Simulation summary

crystal	space group	case	functional	result
NdLa	R-3m	+1.5% biaxial strain in the (0001) plane, other dimensions held	DFT-PBEsol	density of states within about 0.2 eV of the Fermi level 8.138 states/eV per atom; mean Fermi velocity 0.670 10⁵ m/s; spin polarisation near the Fermi level 82.42 %; largest spin moment on one atom 3.527 μB
tetragonal WSi2	I4/mmm, tetragonal	+2.4% axial strain along [110] at fixed cross-section	LAK	density of states within about 0.2 eV of the Fermi level 0.067 states/eV per atom